{"compound": "S vacancy decorated with 2 F atoms in the interfacial region of amorphous HfO₂ on monolayer WS₂", "system": "1.5 Å from interface 1, on the WS₂ monolayer side", "method": "HISS", "remark": "one site in one model; includes a wider rearrangement of the stack; involves a charge at which the stack's own anions bond to each other; the same calculation in HSE06 missed its lab check", "(+2/0) charge transition level above the VBM of monolayer WS₂ [eV]": 0.44}